Simulation summary

## BiIn2Mg9 (space group P4/mmm, No. 123)
DFT (r2SCAN) results
incompressibility: 44 GPa